β-CrHO2 (space group Pmn21, no. 31) was studied in r2SCAN+U, where its isochoric specific heat at 298 K equals 0.646 J/(g K).
O2SeY2 (space group P-3m1, no. 164) was studied in DFT (r2SCAN), where its electron Frohlich coupling equals 1.61, its electron polaron binding equals 89 meV, its electron polaron mass equals 0.88 m_e, its hole Frohlich coupling equals 1.96, its hole polaron binding equals 109 meV and its hole polaron mass equals 1.3 m_e.
Within PBEsol on HSE06 bands with spin–orbit coupling, holes in Bi2O2Se (space group I4/mmm) (remark: The mobility isn't shown to be converged with the carriers' mesh of wavevectors; Its two meshes differ by a factor of 1.5 or more, so the mobility and what follows from it may be far off; The power factor isn't converged with the carriers' mesh of wavevectors) is found to have a conductivity mass at 300 K (a) of 0.80 m_e and a conductivity mass at 300 K (c) of 23 m_e.
Within r2SCAN+rVV10, AuBiO3 (space group Pnma, no. 62) (absolute temperature 600 K) is found to have a lattice thermal conductivity of 3.2 W/(m K), an isotopically pure lattice thermal conductivity of 3.2 W/(m K), a lattice thermal conductivity in 100 nm grains of 2.6 W/(m K), a lattice thermal diffusivity of 1.2 mm²/s, an isochoric heat capacity of 2.70 MJ/(m³ K) and a heat capacity weighted anharmonic linewidth percent of frequency of 4.9.